α-quartz SiO2 [P3221], Ga on Si's site next to P on Si's site, charge -1, spin 1/2, about C1 symmetry, nucleus: O with 1 Si at 1.61 Å and 1 P at 1.70 Å, 1.7 Å from the atom with the most spin | hybrid DFT (HSE06) (remark: this charge is never the stable one) | net p spin on the atom (in its PAW sphere): 0.126 electrons